formula, system, functional, remark, result
an N dangling bond (backed by three Ga) near the interface of Al2O3 on Al0.25Ga0.75N(0001), "1.2 Å into the Al0.25Ga0.75N from interface 2, the N face, (000-1), of Al0.25Ga0.75N against Al2O3", DFT-r2SCAN, one site in one model; the same calculation in HSE06 failed its lab check on Si and SiC, transition level above valence band of Al0.25Ga0.75N (0/-1) 0.99 eV
V_N near the interfaces of Si3N4 on polar-terminated Al0.25Ga0.75N, "4.0 Å inside the a-Si3N4 layer, measured from interface 2 with the N-face (000-1) of Al0.25Ga0.75N, site bonded to 3 Si atoms", TASK, one site in one model; a metastable level in HSE06; not converged with the cell's size; the same calculation in HSE06 missed its lab check, transition level above valence band of Al0.25Ga0.75N (+3/+2) 2.01 eV